DFT results

We ran SevenNet-l3i5 (machine-learned potential) on KSnAs (space group P6<sub>3</sub>/mmc, no. 194) and found that its elastic constant C11 is 33.20 GPa, its elastic constant C12 is 53.77 GPa, its elastic constant C13 is 7.18 GPa, its elastic constant C33 is 17.46 GPa and its elastic constant C44 is 5.27 GPa.